We ran HSE on GdGa3O6 in R3 (+2.4% axial strain in the [0001] direction) (remark: without LO-TO splitting) and found that its highest Γ-point phonon frequency is 687 cm^-1.

When SrTa2O6 in C2/m is calculated with r²SCAN+D3(BJ) (remark: without LO-TO splitting), the highest Γ-point phonon frequency is 862 cm^-1.

When beta-SrCN2 in R-3m (at 4 GPa) is calculated with GGA-PBEsol (remark: without LO-TO splitting), the highest Γ-point phonon frequency is 2082 cm^-1.

We ran r²SCAN on TaGa2Al3 in P-4m2 (on the lattice of HfGa2Al3) (remark: without LO-TO splitting) and found that its highest Γ-point phonon frequency is 319 cm^-1.